* TiPtSn in F-43m, on the lattice of TiPtGe: HSE06 hybrid DFT theoretical band gap 1.72 eV